Calculated properties

Crystal  Space group  System  Theory  Result
Al4Cu2Ag  Cmmm  -  PET-OMat-S (machine-learned potential)  Voigt–Reuss–Hill shear modulus 27.78 GPa; E_Hill 75.85 GPa; VRH Poisson's ratio 0.365; longitudinal sound velocity vl (polycrystalline) 5.007 km/s; S-wave velocity of the polycrystalline material 2.308 km/s; Debye temperature (elastic) 309.9 K
Al3In2PAs4  Imm2  -  MACE-MPA-0+D3(BJ) (machine-learned potential)  Voigt–Reuss–Hill shear modulus 29.80 GPa; E_Hill 79.16 GPa; VRH Poisson's ratio 0.328; empirical Vickers hardness estimate 4.499 GPa; longitudinal sound velocity vl (polycrystalline) 5.162 km/s; S-wave velocity of the polycrystalline material 2.610 km/s
InB3P3As  Cm  -  PET-OMat-S (machine-learned potential)  Voigt–Reuss–Hill shear modulus 58.84 GPa; E_Hill 148.2 GPa; VRH Poisson's ratio 0.260; empirical Vickers hardness estimate 8.884 GPa; longitudinal sound velocity vl (polycrystalline) 6.566 km/s; S-wave velocity of the polycrystalline material 3.742 km/s
Ti3Pt2Ni  P21/m  -  SevenNet-0 (machine-learned potential)  Voigt–Reuss–Hill shear modulus 30.49 GPa; E_Hill 85.93 GPa; VRH Poisson's ratio 0.409; longitudinal sound velocity vl (polycrystalline) 4.313 km/s; S-wave velocity of the polycrystalline material 1.689 km/s; Debye temperature (elastic) 229.4 K
TiP (titanium monophosphide)  Fm-3m  keeping the ScP lattice  MACE-MPA-0 (machine-learned potential)  Voigt–Reuss–Hill shear modulus 49.01 GPa; E_Hill 107.8 GPa; C11 114.5 GPa; C12 10.11 GPa; C44 46.98 GPa; VRH Poisson's ratio 0.100
NiPtTi2Si2  R3m  -  PET-OMat-S (machine-learned potential)  Voigt–Reuss–Hill shear modulus 81.18 GPa; E_Hill 208.8 GPa; C11 271.5 GPa; C12 112.8 GPa; C13 101.8 GPa; C33 290.2 GPa
Ni6Pd5Ir  Pmm2  -  MACE-MPA-0 (machine-learned potential)  Voigt–Reuss–Hill shear modulus 54.86 GPa; E_Hill 149.6 GPa; VRH Poisson's ratio 0.363; longitudinal sound velocity vl (polycrystalline) 4.760 km/s; S-wave velocity of the polycrystalline material 2.207 km/s; Debye temperature (elastic) 313.0 K
GaNiIrLi  F-43m  keeping the MgIrNiGa lattice  PET-OMat-S (machine-learned potential)  Voigt–Reuss–Hill shear modulus 48.48 GPa; E_Hill 123.8 GPa; C11 130.3 GPa; C12 73.59 GPa; C44 69.41 GPa; VRH Poisson's ratio 0.277
Ag4SnSiS6  Cm  -  PET-OMat-S (machine-learned potential)  Voigt–Reuss–Hill shear modulus 13.78 GPa; E_Hill 37.81 GPa; VRH Poisson's ratio 0.372; longitudinal sound velocity vl (polycrystalline) 3.848 km/s; S-wave velocity of the polycrystalline material 1.737 km/s; Debye temperature (elastic) 204.1 K
SnOsVLi  F-43m  keeping the LiNbOsSn lattice  DFT (PBEsol)  Voigt–Reuss–Hill shear modulus 41.58 GPa; E_Hill 112.5 GPa; C11 181.0 GPa; C12 100.9 GPa; C44 42.64 GPa
HRhS2  Pmn21  -  PET-MAD-S 1.6+D3(BJ) (machine-learned potential)  Voigt–Reuss–Hill shear modulus 31.21 GPa; E_Hill 75.39 GPa; VRH Poisson's ratio 0.208
ReNb8  I4/mmm  -  GFN1-xTB (tight binding)  Voigt–Reuss–Hill shear modulus 45.21 GPa; E_Hill 118.3 GPa; C11 148.1 GPa; C12 76.10 GPa; C13 80.60 GPa; C33 159.2 GPa
Ni8RhFe3  C2/m  -  MACE-MPA-0 (machine-learned potential)  Voigt–Reuss–Hill shear modulus 99.19 GPa; E_Hill 257.0 GPa; VRH Poisson's ratio 0.295; longitudinal sound velocity vl (polycrystalline) 6.204 km/s; S-wave velocity of the polycrystalline material 3.342 km/s; Debye temperature (elastic) 491.7 K
CH4N2S  P4/nmm  -  rev-vdW-DF2  Voigt–Reuss–Hill shear modulus 8.24 GPa; E_Hill 21.90 GPa; C11 29.12 GPa; C12 12.28 GPa; C13 16.97 GPa
GaRh6Zr  P4/mmm  -  PET-OMat-S (machine-learned potential)  Voigt–Reuss–Hill shear modulus 80.37 GPa; E_Hill 212.8 GPa; C11 329.7 GPa; C12 99.74 GPa; C13 173.2 GPa; C33 259.1 GPa
IrTeBr  P3m1  -  DFT-LDA  Voigt–Reuss–Hill shear modulus 20.50 GPa; E_Hill 52.07 GPa; C11 126.5 GPa; C12 44.17 GPa; C13 24.08 GPa